Relaxed structures from a DFT study of the reaction Sn-O + H2O → Sn-OH + H-O of one molecule with one Sn-O bond in amorphous SnO2

They can include metastable forms, forms that only their symmetry keeps from distorting, and reference structures, such as a clean host or a free molecule. Many lattices were held, and may come from another functional. Learned potentials proposed many of the starting structures, and made any amorphous part.

A cell of the film after the reaction (2 H, 71 O and 35 Sn atoms), relaxed in r2SCAN+rVV10:
108
Lattice="10.684 0.0784 0.0912 0.0793 10.8844 -0.5332 0.0901 -0.5462 10.9422" pbc="T T T"
O 9.543 10.219 -0.39
O 0.266 1.681 -0.028
O 9.364 3.895 0.145
O 7.985 8.54 0.129
Sn 3.482 9.859 0.132
Sn 7.268 6.769 0.348
Sn 4.879 5.134 0.434
O 1.56 10.404 0.37
O 2.026 3.11 0.75
O 3.79 0.975 1.073
O 6.831 0.129 1.295
H 9.86 2.386 1.279
O 8.861 6.047 1.344
Sn 10.74 6.812 1.299
O 3.312 5.942 1.365
Sn 8.723 9.895 1.438
O 7.318 3.056 1.56
O 4.522 3.545 1.698
O 1.664 7.943 1.748
Sn 5.647 1.825 1.813
O 6.19 5.887 1.837
O 4.292 9.06 1.806
Sn 1.22 1.388 1.904
O 10.097 2.616 2.21
O 0.412 5.057 2.327
O 9.935 8.482 2.324
Sn 8.895 4.246 2.412
Sn 2.391 4.415 2.353
O 7.073 8.28 2.507
O 10.276 0.244 2.776
Sn 3.348 7.452 2.761
Sn 0.847 9.45 3.023
O 7.952 10.759 3.133
O 2.393 2.652 3.24
Sn 6.001 9.785 3.167
O 2.118 0.147 3.326
O 5.079 0.753 3.456
Sn 6.626 6.598 3.696
O 8.495 5.634 3.825
H 0.093 3.211 3.928
O 2.627 5.779 3.873
O 8.155 2.924 4.046
O 4.911 7.854 4.054
O 2.395 8.621 4.108
O 0.213 2.386 4.415
O 5.752 4.966 4.421
Sn 9.25 1.158 4.484
Sn 3.198 1.36 4.545
O 10.603 10.325 4.7
O 0.192 7.446 5.241
O 7.569 7.488 5.218
O 6.275 9.936 5.169
O 4.697 2.379 5.449
Sn 6.646 3.545 5.413
O 10.743 4.868 5.471
Sn 9.223 6.246 5.665
Sn 3.68 8.707 5.692
O 3.786 -0.151 5.846
Sn 1.723 5.97 5.79
O 1.848 1.559 6.117
O 7.15 1.689 6.143
O 9.623 1.758 6.403
Sn 0.459 3.067 6.438
O 8.083 4.714 6.444
O 3.308 6.935 6.421
O 2.361 4.075 6.47
Sn 10.665 9.275 6.478
Sn 5.448 0.769 6.614
O 8.766 10.041 6.575
O 2.043 9.499 6.651
Sn 7.147 8.697 6.754
O 8.992 7.502 7.235
O 5.054 8.768 7.191
O 5.644 3.956 7.298
O 0.773 6.093 7.587
Sn 2.228 0.541 7.762
Sn 8.419 1.073 7.807
O 6.309 6.616 7.78
Sn 3.748 3.7 7.884
O 4.126 1.529 8
O 6.517 0.11 8.18
O 0.219 0.267 8.225
Sn 7.23 4.886 8.263
O 10.45 3.435 8.353
O 0.223 8.643 8.364
O 7.793 2.901 8.534
O 3.51 5.586 8.691
Sn 4.74 7.33 8.747
O 7.551 8.847 8.737
O 2.147 2.439 8.941
Sn 1.67 6.348 9.264
Sn 9.233 7.843 9.295
O 8.443 5.957 9.499
Sn 0.588 10.241 9.546
O 2.666 -0.093 9.658
O 2.96 7.866 9.714
Sn 6.759 10.393 9.658
O 8.38 0.729 9.856
O 4.238 3.462 9.905
O 5.145 9.181 9.851
Sn 0.542 3.057 10.071
Sn 3.592 1.641 10.37
O 6.745 4.32 10.376
Sn 7.732 2.546 10.493
O 5.419 6.461 10.54
O 10.816 7.223 10.468
O 5.808 1.385 10.612
O 1.224 4.896 10.616
